Our DFT code (r²SCAN) run on CuGaO2 with 10^20.7 magnesium dopant atoms per cubic centimetre, synthesized at 800 °C with the anion share set to 0.7 and the copper share to 1 finished: log10 p (cm^-3) = 19.68, acceptor energy level = 0.452 eV, log₁₀(compensating charge density/cm⁻³) = 13.85
VASP (PBEsol) run on beryllium-doped GaAs with a dopant concentration of 10^19.2 cm⁻³, annealed at 400 °C after growth at 900 °C, an anion share of 0.7 and a hydrogen partial pressure of 10^−1 bar finished: log10 p (cm^-3) = 19.20, acceptor energy level = 0.0202 eV, chemical-potential supersaturation = -0.935 eV
VASP (PBEsol with hybrid band edges) run on arsenic-doped ZnTe with a dopant concentration of 10^18.1 cm⁻³, annealed at 500 °C after growth at 1000 °C, an anion share of 0.5 and a hydrogen partial pressure of 10^−1 bar finished: log10 p (cm^-3) = 17.94, log₁₀(compensating charge density/cm⁻³) = 15, chemical-potential supersaturation = -0.578 eV
Our DFT code (r²SCAN) run on GaSe, doped with 10^18.1 cm⁻³ Cd and 10^20.7 cm⁻³ Te, grown at 900 °C with anion share 1 finished: log10 p (cm^-3) = 17.55, log₁₀(compensating charge density/cm⁻³) = 14.4, chemical-potential supersaturation = 0.0207 eV
HSE06 (33% exact exchange in cubic BN) defect energies in mass action run on crystal of BAs grown at anion share 1 and a temperature of 850 °C, with beryllium doping of 10^19.25 per cm³ finished: log10 p (cm^-3) = 19.25, chemical-potential supersaturation = 0.190 eV
VASP (PBEsol with hybrid band edges) run on CuBr doped with lithium (10^16.4 cm⁻³) and silver (10^18.4 cm⁻³) and annealed at 200 °C following growth at 200 °C in 10^−3 bar of hydrogen with anion share 1 (remark: hydrogen from H2 or its compound with the anion, whichever gives it the lower chemical potential) finished: log10 p (cm^-3) = 15.55, log₁₀(compensating charge density/cm⁻³) = 19.28, chemical-potential supersaturation = -0.277 eV
Our DFT code (r²SCAN) run on WSe2, doped with 10^17.7 cm⁻³ Nb, grown at 1100 °C with anion share 0.7 and 10^−2.5 bar of hydrogen finished: log10 p (cm^-3) = 17.52, log₁₀(compensating charge density/cm⁻³) = 13.9, chemical-potential supersaturation = -1.49 eV
VASP (PBEsol with hybrid band edges) run on crystal of WS2 grown at anion share 1 and a temperature of 1100 °C, with niobium doping of 10^20.7 per cm³ finished: log10 p (cm^-3) = 20.70, chemical-potential supersaturation = 0.197 eV
Our DFT code (r²SCAN) run on Al-doped Ge (10^19.23 cm⁻³) grown at 900 °C finished: log10 p (cm^-3) = 19.23, decimal logarithm of the solubility in atoms per cubic centimetre = 20.84
Our DFT code (r²SCAN) run on crystal of SnS grown at anion share 0.5 and a temperature of 400 °C, with lithium doping of 10^18.75 per cm³ finished: log10 p (cm^-3) = 19.43, acceptor energy level = 0.00141 eV, log₁₀(compensating charge density/cm⁻³) = 12.34, chemical-potential supersaturation = -0.324 eV
Our DFT code (r²SCAN) run on crystal of CdTe grown at anion share 0.2 and a temperature of 1000 °C, with antimony doping of 10^16.65 per cm³ finished: log10 p (cm^-3) = 17.65, log₁₀(compensating charge density/cm⁻³) = 15.76, chemical-potential supersaturation = -1.13 eV
Our DFT code (r²SCAN) run on 4H-SiC with aluminum doping of 10^20.7 cm⁻³ for a growth temperature of 2200 °C and an anion share of 1 finished: log10 p (cm^-3) = 20.70, chemical-potential supersaturation = 0.0489 eV